At the PBEsol level, Pt2ZrLaGe2 (P-3m1) shows an energy of formation of -1.1 eV/atom.
At the MACE-MPA-0 (machine-learned potential) level, ZrSi3CGe3 (R3m) shows an energy of formation of 0.1 eV/atom.
According to MS-PBEl, CsKPF6 (P3m1) has an energy of formation of -2.3 eV/atom.
According to HSE06, ordered BiGaS0.5Te2.5 (R3m) (remark: doubtful: it includes the strain energy of another functional's geometry) has an energy of formation of -0.2 eV/atom.
At the PBEsol level, GaCoF6 (R-3) shows an energy of formation of -2.1 eV/atom.
At the PET-OMat-S (machine-learned potential) level, Ta3Cr2MoCo3Pt3 (P-1) shows an energy of formation of -0.3 eV/atom.
At the r²SCAN+D3(BJ) level, Al2SrC2 (P-3m1) shows an energy of formation of -0.3 eV/atom.
At the r²SCAN+rVV10 level, ordered In0.375Ga0.625P0.25As0.75 (R3m) shows an energy of formation of -0.4 eV/atom.
According to r²SCAN+SOC, KRbTlI3 (C2/c) (remark: doubtful: it includes the strain energy of another functional's geometry) has an energy of formation of -1.5 eV/atom.
At the vdW-DF3-opt2 level, V2Nb2TiN5 (P3m1) (remark: doubtful: it includes the strain energy of another functional's geometry) shows an energy of formation of -1.4 eV/atom.
At the HSE06 level, YCu3Al2 (P6/mmm) shows an energy of formation of -0.4 eV/atom.
According to GAM, MgZnS2 (I41/amd) (remark: doubtful: it includes the strain energy of another functional's geometry) has an energy of formation of -0.6 eV/atom.
According to HSE06, GaMn3Hf2 (R-3m) has an energy of formation of 0.6 eV/atom.
At the r2SCAN level, Hg3Mg3S4Se2 (P3m1) shows an energy of formation of -0.9 eV/atom.
At the rev-vdW-DF2 level, AgKRbSb (Ama2) shows an energy of formation of -0.4 eV/atom.
At the HSE06 level, Cd3GeN (Pm-3m) shows an energy of formation of 0.6 eV/atom.